First-principles data

DFT (r2SCAN) run on cobaltite (CoAsS), (100) facet, terminated by AsS over 2 Co, from the bulk band edges finished: ionization potential (IP) = 5.65 eV
DFT (r2SCAN) run on Al5C3N(0001) surface [P6_3/mmc], terminated by AlN over Al, from the bulk band edges finished: ionization potential (IP) = 4.76 eV
r2SCAN+rVV10 run on ordered AgIn0.5Ga0.5Te2(001) surface [I-4], terminated by a half layer of AgGa over 2 Te, from the bulk band edges finished: ionization potential (IP) = 4.63 eV
DFT (r2SCAN) run on Sr3GeN3 [R-3], (01-12) surface, ending in Sr over N, from the bulk band edges finished: ionization potential (IP) = 2.91 eV
hybrid DFT (HSE06) run on RbNiCl3 [P63/mmc], (21-30) surface, ending in Cl over Cl, Rb and Cl, from the bulk band edges finished: ionization potential (IP) = 7.64 eV
DFT (r2SCAN) run on V9S8(001) surface [P1], terminated by V2S2 over 2 S, from the bulk band edges finished: ionization potential (IP) = 4.32 eV
hybrid DFT (HSE06) run on Dy2Be2GeO7(100) surface [P-42_1m], terminated by O over Dy, from the bulk band edges (remark: 4f levels left out) finished: ionization potential (IP) = 7.27 eV
DFT (r2SCAN) run on AgVF6(102) surface [P4_2/mcm], terminated by F over F and F, from the bulk band edges finished: ionization potential (IP) = 8.16 eV
hybrid DFT (HSE06) run on Cu2MgSiSe4(001) surface [I-42m], terminated by a half layer of Cu over 2 Se, from the bulk band edges finished: ionization potential (IP) = 5.42 eV
DFT (r2SCAN) run on AgCuHgSiS4(112) surface [I-4], terminated by S over AgCuHgSi, from the bulk band edges finished: ionization potential (IP) = 6.50 eV
hybrid DFT (HSE06) run on ordered CuAlTe1.5Se0.5(110) surface [C2], terminated by Se over Al, from the bulk band edges finished: ionization potential (IP) = 5.56 eV
DFT (r2SCAN) run on GaRuSbO6(100) surface [P4_2nm], terminated by O (out of 3 O) over 2 O (out of 3 O) and GaRuSb, from the bulk band edges finished: ionization potential (IP) = 6.06 eV